r2SCAN gives AuIn3Bi3 (space group Fmm2) (on the lattice of CuIn3Bi3) a theoretical bandgap energy of 0.00 eV.
PBEsol gives PdPtNiTe6 (space group P312) a volume of 23.4 Å^3/atom.
HSE06 gives CrPt2Cd (space group P4/mmm, tetragonal) (+2.4% uniaxial strain along [110]) (remark: doubtful: the cells may be in different spin or electronic states, so their differences needn't come from the stated change) a near-Fermi-level density of states (DOS, window half-width ≈ 0.4 eV) of 0.413 states/eV per atom and a max. atomic spin moment ms of 3.433 μB.
SOGGA predicts that L10 CoPt (space group P4/mmm) (spins parallel) has a theoretical bandgap energy of 0.00 eV. In experiments on CoPt (phase not stated), the band gap is 0 eV (metallic, no gap).
HSE06 gives RuAg3Cu4 (space group P2/m) (remark: doubtful: it includes the strain energy of another functional's geometry) a formation energy of 0.28 eV per atom.
r2SCAN predicts that pseudobrookite-type aluminium titanate (+2% uniaxial strain along [001]) has a conduction-band effective mass of 2.44 m₀.
OFR2 gives Ru2Nb2C3 (space group C2/m) a near-Fermi-level density of states (DOS, window half-width ≈ 0.2 eV) of 0.374 states/eV per atom.
LDA gives ordered PbS0.25Te0.75 (space group P4/mmm, tetragonal) (remark: doubtful: the gap is so narrow that the bands may be crossed or inverted) a theoretical Eg^dir of 0.120 eV.
SevenNet-0 (machine-learned potential) predicts that NaGdRuH6 (space group F-43m, cubic) has a volume of 9.9 Å^3/atom.
rVV10 gives C26H10F4S4 (space group P21/c) (at 0.5 GPa) (remark: without LO-TO splitting) a top zone-centre optical mode of 3155 cm^-1.
LDA gives CaInF6 (space group Fm-3m, cubic) a volume of 19.1 Å^3/atom.
PBEsol+DMFT predicts that TiTaCo3Ag (space group R3m, rhombohedral) has a largest screened d-shell local moment in the paramagnetic phase of 0.621 μB, a maximum instantaneous local moment of a d shell of 1.655 μB and a quasiparticle mass renormalisation of 1.905.
PBEsol gives CaHfN2 (space group Imma) (C2/m order) a formation energy of -1.61 eV per atom.
MACE-MPA-0 (machine-learned potential) predicts that FeNi8Ag2 (space group C2/m, monoclinic) (remark: without LO-TO splitting) has a top zone-centre optical mode of 237 cm^-1.
DD-r2SCANH gives ordered Na0.25Li0.75O (space group P-1, triclinic) (P-1 order with 44% unlike pairs) (remark: doubtful: the cells may differ in a second way, such as a distortion that only some of them made, so their differences needn't come from the stated change) a theoretical bandgap energy of 6.87 eV.
r2SCAN+rVV10 predicts that Sr2NiPt3Si4 (space group P-4m2, tetragonal) has a formation energy of -0.87 eV per atom.